Calculated properties

CdTe, (110) film, about 14 Å thick
functional: HSE06@PBE
calculated smallest valence-to-conduction band gap at the same k-point: 1.960 eV

Al1 Cu3 (P4/mmm), cadmium-for-aluminum substitution (CdAl), 1 in 8
functional: PBE
mean density of states in a window of roughly ±0.4 eV centred on E$_F$: 0.296 states/eV per atom